DFT results

Compound & Symmetry & Method & Remark & Net magnetic moment [μB per atom] \\
\hline
BaY2NiO5 & Immm & r2SCAN & - & 0.00 \\
Ge1 S1 Th1 & I4/mmm, #139 & r2SCAN+rVV10 & - & 0.00 \\
Ca1 Cu4 La1 & Immm, #71 & r2SCAN & - & 0.00 \\
Ba2 Bi1 La1 O6 & C2/m, #12 & r2SCAN+rVV10 & - & 0.00 \\
Ni5Si & Cmmm & r2SCAN & - & 0.32 \\
ordered GaTe₀.₂₅Se₀.₇₅ & P6₃mc, #186 & r2SCAN+rVV10 & - & 0.00 \\
F6 Ga1 Li1 Rb2 & R3̄m, #166 & r2SCAN & - & 0.00 \\
Hf4 S1 & P2/c, #13 & r2SCAN & - & 0.00 \\
F6 Ni1 Rb2 & Fm3̄m, #225 & r2SCAN & - & 0.00 \\
orthorhombic MgGeN₂ & - & r2SCAN+rVV10 & - & 0.00 \\
Magnéli phase V₄O₇ & - & r2SCAN & - & 0.55 \\
α-BeSO₄ & - & r2SCANh & - & 0.00 \\
Ga5 Pt3 Y2 & Cmc2₁, #36 & r2SCAN & - & 0.00 \\
FeAs4 & C2221 & r2SCAN & - & 0.00 \\
Hg3 Te4 Tl2 & C2/c, #15 & r2SCAN+rVV10 & - & 0.00 \\
Cl4 Mg1 Mn1 & R3̄m, #166 & r2SCAN+U+rVV10 & the magnetic order is undecided & 0.83 \\
Ba1 Fe1 O8 P2 & C2/m, #12 & r2SCAN+U & the magnetic order is undecided & 0.33 \\
Sn3 Te4 & Pm3̄m, #221 & r2SCAN+rVV10 & - & 0.00 \\
Fe4Co8Ga3Ge & R-3m & r2SCAN & - & 1.33 \\
Bi10 O27 Ra8 & R3̄, #148 & r2SCAN & - & 0.00 \\
Sb4 Se1 Te2 & R3̄m, #166 & r2SCAN+rVV10 & - & 0.00 \\
Sn1 Tl3 Zr12 & Pmmm, #47 & r2SCAN & the magnetic order is undecided & 0.10 \\
Br2 Tl1 & Pnna, #52 & HSE06 & - & 0.00 \\
Li2 Mg1 O4 Zr1 & I4̄m2, #119 & r2SCAN & - & 0.00 \\